First-principles data

Q: What does r2SCAN give for rhombohedral SrLuS2 in R-3m?
A: The theoretical VBM–CBM gap is 0.00 eV.

Q: What does r²SCAN+rVV10 give for orthorhombic CaHSeI in Pnma?
A: The ΔH_f is -1.28 eV atom⁻¹.

Task: estimate the r2SCAN result for tetragonal SiS2.
Answer: magnetic moment per atom 0.00 μB per atom

Task: estimate the r2SCAN result for orthorhombic Li4BaCd in Cmcm.
Answer: mean atomic volume 27.4 Å3/atom

Q: What does a calculation of effective masses (r²SCAN on HSE06's structure, without spin-orbit coupling) give for monoclinic RbBiO2 in C2/c?
A: The averaged hole mass from the r2SCAN meta-GGA is 2.09 m0, the electron DOS mass is 1.30 m0, the minimum directional electron effective mass is 0.63 m0, the electron effective mass in the heaviest direction is 2.38 m0, the energy separation to the next conduction band at the CBM is 1.34 eV and the hole DOS mass is 2.84 m0.

Q: What does HSE06 give for monoclinic MgCrMoO4 in C2?
A: The theoretical VBM–CBM gap is 2.65 eV.

Task: estimate the PBEsol with the coupling to phonons result for tetragonal CaNi2Ge2 in I4/mmm.
Answer: γ 9.95 mJ/(mol K²)

Q: What does r²SCAN+rVV10 give for cubic SrThO3 in Pm-3m?
A: The mean atomic volume is 18.6 Å3/atom.

Task: estimate the Boltzmann equation in r²SCAN result for tetragonal LiTh3AsO5 in P4/nmm (temperature: 300).
Answer: direction-averaged lattice contribution to the thermal conductivity at room temperature from Boltzmann transport theory at the r2SCAN level 7.71 W m-1 K-1, smallest principal value of the lattice thermal conductivity tensor at room temperature calculated with the r²SCAN functional 2.89 W m-1 K-1, r2SCAN anisotropy ratio (max/min) of the lattice thermal conductivity κ_L at room temperature 3.5, mean phonon Γ/ω (r2SCAN, 300 K) 1.7 % and Wigner coherence term as a fraction of the total lattice thermal conductivity at room temperature (r2SCAN, Boltzmann transport) 5 %

Q: What does r2SCAN give for rhombohedral AgLaO2 in R-3m?
A: The mean atomic volume is 19.4 Å3/atom.

Q: What does r²SCAN+D4 give for NbTe4I in P-1?
A: The mean atomic volume is 34.3 Å3/atom.

Task: estimate the r2SCAN result for hexagonal MnBe3 in P63/mmc.
Answer: maximum on-site magnetic moment 2.65 Bohr magnetons, J_s 0.81 T, magnitude of the spin polarisation of the Fermi-level density of states 2 % and ferromagnetic stabilization energy relative to the lowest competing magnetic order 54 meV per magnetic atom

Task: estimate the r2SCAN result for rhombohedral PdPtTe3 in R-3m.
Answer: root mean square Fermi velocity 7.12 10⁵ m/s and r2SCAN mean in-plane plasma frequency ω_p,∥ 4.62 eV

Task: estimate the r²SCAN, for the best-conducting or the mean polarisation result for monoclinic Ca2Pt2Ga in C2/c.
Answer: lowest plasmon excitation energy (polarization-averaged or polarized along the best-conducting direction) 11.39 eV

Task: estimate the r2SCAN result for monoclinic Pt2O3F2 in C2/m.
Answer: slope of wavenumber versus pressure for the highest mode at the Brillouin zone centre 4.49 cm⁻¹ per GPa, mode Grüneisen parameter γ_i for the highest zone-centre optical mode 0.53, dω/dP of the highest Raman-active mode 4.09 cm⁻¹ per GPa, smallest zone-centre mode Grüneisen parameter γ_i (ω > 50 cm⁻¹) 0.05, bulk modulus K under hydrostatic loading 84 GPa and maximum zone-center phonon frequency without the nonanalytic correction 708 cm-1

Task: estimate the r²SCAN+rVV10 with independent particles and HSE06's gap result for orthorhombic AgGaTeSe in I212121.
Answer: high-frequency dielectric constant ε_∞ in the independent-particle approximation 8.23, spread of the absorption onset energy E_onset between polarisations 0.24 eV, theoretical maximum solar cell efficiency for a film 500 nm thick 30.2 % and absorption coefficient at 589 nm 5.34 per μm

Task: estimate the r²SCAN+rVV10 result for orthorhombic Na3AuTe2 in Ibam.
Answer: mean refractive index change per unit pressure 34.70 10⁻³ per GPa, max. stress optical coefficient (SOC) 76.67 per TPa, maximum acousto-optical figure of merit n⁶p²/(ρv³) for longitudinal sound waves 119 10⁻¹⁵ s³/kg and highest value of the Brillouin figure n⁷p²/(ρv) 1312.5 10⁻⁹ m² s/kg

Q: What does G0W0 with the Bethe-Salpeter equation (from r²SCAN) give for trigonal Si2PF11 in P3m1?
A: The lowest direct excitonic transition energy from G₀W₀ and the Bethe–Salpeter equation is 8.26 eV and the theoretical excitonic binding energy entering the optical bandgap is 2.99 eV.

Q: What does r2SCAN give for tetragonal MgIn2Se4 in P-42m?
A: The magnetic moment per atom is 0.00 μB per atom.

Task: estimate the r²SCAN, of the electrons alone, at long wavelengths result for CsScSe2 in R-3m.
Answer: optical birefringence 0.276 and real part of the refractive index 2.439

Q: What does PBEsol, Reuss's bound at 300 K give for orthorhombic Sc3P2 in Pnma?
A: The PBEsol-calculated K_Reuss at room temperature is 98.4 GPa.

Q: What does r2SCAN give for AlB2-type TiB2 (wavelength: 633, thickness: 10)?
A: The minimum plasma energy over polarizations is 3.55 eV, the spectral reflectance at 633 nm is 57 %, the −ε_1/ε_2 at 633 nm is 0.00, the L* is 79, the CIELAB a* is 0.00 and the b* is 5.

Task: estimate the r2SCAN result for tetragonal CoNiBeSi in P4/nmm.
Answer: magnetic moment per atom 0.18 μB per atom

Q: What does HSE06 give for tetragonal Cs3ZnH5 in I4/mcm?
A: The theoretical E_g (direct) is 3.62 eV.